Calculated properties

Task: estimate the RPBE//rev-vdW-DF2 result for CH2OH adsorbed on Rh(111) precovered with 1.9 (Cp) per nm² (1.57 nm² cell) (remark: the same calculation in rev-vdW-DF2 missed its lab check on clean surfaces; the clean surface's cell may differ in width).
Answer: E_ads − E_ads(clean surface), positive if weaker 0.16 eV

Q: What does DD-r²SCAN give for vanadium replacing La in hexagonal La2O3 (net spin 1 μB at charge +1 and 2 μB at charge 0) (remark: from an extrapolated curve; such barriers missed their lab check, and real ones can be far lower)?
A: The classical electron capture barrier at charge +1 from the configuration coordinate diagram is 0.31 eV.

Task: estimate the r²SCAN+rVV10 result for the reaction Cl* + H* → HCl(g) (recombinative desorption) at neighbouring atoms of two dimers in one row (Si-Cl and Si-H) on (001)-(2×1) surface of Si0.25Ge0.75, hydrogen-terminated away from the reaction site (2.51 nm² cell) (remark: one random arrangement of the alloy).
Answer: zero-point correction to the activation barrier -0.08 eV and zero-point energy correction to the reaction energy to the separated products -0.08 eV

Task: estimate the rev-vdW-DF2//r²SCAN+rVV10 result for SiMe3Cl adsorbed on GaN(0001), with three Cl for every four top Ga atoms (coverage 0.95 per nm², intact) (remark: not checked against measurements; the slab has an unscreened polarization field).
Answer: adsorption energy (negative if bound) -0.33 eV